Simulation summary

* magnesium cadmium sulfide MgCd2S3 [P-3m1], ε_biax = +4.5% in the (0001) plane: LDA strain energy E_s 31.27 meV/atom, mean biaxial stress (tension positive) 5.789 GPa
* AsLa6P3Se2 [C2], ε_biax = +0.8% in the (100) plane: PET-OMat-S (machine-learned potential) strain energy E_s 1.125 meV/atom, mean biaxial stress (tension positive) 0.795 GPa
* Cd2S2Se3Zn3 [Imm2], ε_biax = +1.5% in the (001) plane: LDA strain energy E_s 2.184 meV/atom, mean biaxial stress (tension positive) 1.017 GPa
* lanthanum platinum germanide LaPtGe3 [I4mm], -1.5% [001] uniaxial strain: MACE-MPA-0 (machine-learned potential) strain energy E_s 1.295 meV/atom, uniaxial stress σ (positive in tension) -1.329 GPa
* lithium vanadium fluoride LiVF6 [C2/m], +1.2% [001] uniaxial strain: PET-OMAD-S (machine-learned potential) strain energy E_s 0.135 meV/atom, uniaxial stress σ (positive in tension) 0.268 GPa
* r-boron nitride [R3m], ε_biax = -1% in the (0001) plane: r2SCAN+rVV10 strain energy E_s 6.625 meV/atom, mean biaxial stress (tension positive) -11.98 GPa
* 8H-zinc sulfide, -3.6% biaxial strain parallel to (10-10), zero out-of-plane strain: Stillinger-Weber (force field) strain energy E_s 43.10 meV/atom, mean biaxial stress (tension positive) -12.63 GPa
* Al3AsGaSb3 [R3m], +3% [1-100] uniaxial strain, lateral dimensions fixed: GGA-PBEsol strain energy E_s 7.632 meV/atom, uniaxial stress σ (positive in tension) 2.893 GPa
* intermetallic Zn3Al [C2/m], ε_biax = +2% in the (010) plane: r²SCAN (remark: doubtful: the k-mesh, or the interpolation on it, may be too coarse) strain energy E_s 4.697 meV/atom, mean biaxial stress (tension positive) 1.774 GPa
* Al2AsGaP2 [I-4m2], +1.5% [110] uniaxial strain: rSCAN strain energy E_s 1.366 meV/atom, uniaxial stress σ (positive in tension) 1.432 GPa
* Ca2HgF6 [Immm], -2.4% biaxial strain in the (001) plane: GGA-PBEsol strain energy E_s 6.730 meV/atom, mean biaxial stress (tension positive) -3.400 GPa
* alpha-quartz germanium dioxide, ε_biax = +3% in the (0001) plane: PET-OMAD-S (machine-learned potential) strain energy E_s 4.796 meV/atom, mean biaxial stress (tension positive) 1.801 GPa
* 9R-barium ruthenate [R-3m], -1.2% [11-20] uniaxial strain: r2SCAN+SOC strain energy E_s 0.959 meV/atom, uniaxial stress σ (positive in tension) -1.812 GPa
* intermetallic IrRhPt10 [C2/m], ε_biax = +4.5% in the (001) plane: GGA-PBEsol (remark: doubtful) strain energy E_s 45.59 meV/atom
* Cu2S3Si [Cmc21], -3% biaxial strain parallel to (001), zero out-of-plane strain: r²SCAN strain energy E_s 21.90 meV/atom, mean biaxial stress (tension positive) -7.150 GPa
* lithium magnesium bromide Li2MgBr4 [Cmmm], +0.75% shear, axes [100] and [001]: MACE-MPA-0 (machine-learned potential) strain energy E_s 0.035 meV/atom, tangential stress 0.062 GPa
* wurtzite boron phosphide [P63mc], -3.6% [0001] uniaxial strain, lateral dimensions fixed: GFN1-xTB (tight binding) strain energy E_s 21.90 meV/atom, uniaxial stress σ (positive in tension) -16.91 GPa
* CuF3 (copper(III) fluoride) [R-3c], ε_biax = -1.2% in the (10-10) plane: WC strain energy E_s 1.102 meV/atom, mean biaxial stress (tension positive) -1.288 GPa
* InAl2BN4 [P-42m], +2% biaxial strain in the (001) plane: CHGNet 0.3.0 (machine-learned potential) strain energy E_s 5.322 meV/atom, mean biaxial stress (tension positive) 4.171 GPa
* B19 PtV [Pmma], +1.5% [001] uniaxial strain: PET-OMAD-S (machine-learned potential) strain energy E_s 3.400 meV/atom, uniaxial stress σ (positive in tension) 5.045 GPa
* Hf2N2S [Immm], -3.6% [010] uniaxial strain: GGA-PBEsol (remark: doubtful) strain energy E_s 16.17 meV/atom
* BCa2Co2Si [Immm], ε_biax = -2% in the (100) plane: PET-OMAD-S (machine-learned potential) strain energy E_s 5.717 meV/atom, mean biaxial stress (tension positive) -2.735 GPa
* Ga2Te3 (gallium(III) telluride) [I41md], +1.5% biaxial strain parallel to (001), zero out-of-plane strain: LDA strain energy E_s 2.897 meV/atom, mean biaxial stress (tension positive) 0.947 GPa
* magnesium indium aluminum selenide MgInAlSe4 [I-4], ε_biax = +0.5% in the (110) plane: GGA-PBEsol strain energy E_s 0.246 meV/atom, mean biaxial stress (tension positive) 0.295 GPa
* ordered Sn0.3Si0.7 [I-4m2], +1.5% [110] uniaxial strain: GFN1-xTB (tight binding) strain energy E_s 1.060 meV/atom, uniaxial stress σ (positive in tension) 0.967 GPa
* Ag2HgS2Se2Sn [Fmm2], ε_biax = -2.4% in the (001) plane: rVV10 strain energy E_s 3.620 meV/atom, mean biaxial stress (tension positive) -0.878 GPa
* potassium zinc fluoride K3ZnF6 [P-1], ε_biax = +3% in the (001) plane: PET-MAD-S 1.6 (machine-learned potential) strain energy E_s 1.828 meV/atom, mean biaxial stress (tension positive) 0.805 GPa
* Sn3Ge8Si [P3m1], +2.25% shear strain between [11-20] and [0001]: GFN1-xTB (tight binding) strain energy E_s 0.847 meV/atom, tangential stress 0.466 GPa
* indium aluminum phosphide In3Al4P7 [R3m], +1.2% [1-100] uniaxial strain: r²SCAN strain energy E_s 1.154 meV/atom, uniaxial stress σ (positive in tension) 1.364 GPa
* ZnTe (zinc telluride) [P6422], +1.5% [0001] uniaxial strain: r²SCAN strain energy E_s 1.330 meV/atom, uniaxial stress σ (positive in tension) 1.110 GPa
* BiIn2O6Sb [Pmn21], +2% [001] uniaxial strain: PET-OMat-S (machine-learned potential) strain energy E_s 2.261 meV/atom, uniaxial stress σ (positive in tension) 2.523 GPa
* CdHg2Zn2Se5 [I-4m2], +1% biaxial strain in the (001) plane: r2SCAN+SOC strain energy E_s 0.853 meV/atom, mean biaxial stress (tension positive) 0.514 GPa